DFT results

GeZrO4 in Cmmm, (010) surface, 6.7 Å film
functional: GGA-PBEsol
E_vac − E_CBM: 5.7 eV

ScAlN2 in I4_1/amd, (101) slab, 7.7 Å film
functional: GGA-PBEsol
E_vac − E_CBM: 2.1 eV